Calculated properties

According to r²SCAN, BaAgZn2 intermetallic (space group Cmcm) has a cell volume per atom of 25.1 A^3/atom. At the r²SCAN level, Zr2Mo3Co intermetallic (space group P6_3/mmc) shows a cell volume per atom of 17.2 A^3/atom. At the r²SCAN+rVV10 level, K2NpSbSe4 (space group P2/m) shows a cell volume per atom of 29.6 A^3/atom. According to r²SCAN, Mg3Pt2Zn4 (space group P-3m1) has a cell volume per atom of 15.2 A^3/atom.